{"formula": "Si dangling bond with mixed back-bonding (two O, one Si) near SiO₂-covered Si(110)", "case": "distance from interface 1 into the amorphous SiO₂: 1.4 Å", "xc": "HSE06 hybrid DFT", "remark": "one site in one model; this method missed its lab check", "isotropic HFCC (29Si) of the atom with the largest spin population, charge state 0 [MHz]": -731.0}